Calculated properties

Task: estimate the r2SCAN meta-GGA result for a bromine dopant on a sulfur site (BrS) in rhombohedral La₈AsTe₄S₃ (space group R-3m) (1 in 6).
Answer: mean density of states in a window of roughly ±0.4 eV centred on E_F 0.487 states/eV per atom

Q: What does MS-PBEl give for a neutral Nb vacancy in Nb2W5Mo5 (space group C2/m) (36-atom cell)?
A: The mean density of states in a window of roughly ±0.4 eV centred on E_F is 0.545 states/eV per atom.

Q: What does DFT-LDA give for a nanosheet of Zr₃S₂Se₄?
A: The electron affinity is 5.42 eV.

Task: estimate the rMS-RPBEl result for the (001) face of tetragonal Y₅AuTe₄ (space group I4/m) (12.1 Å film) (remark: doubtful).
Answer: mean density of states in a window of roughly ±0.2 eV centred on E_F 0.530 states/eV per atom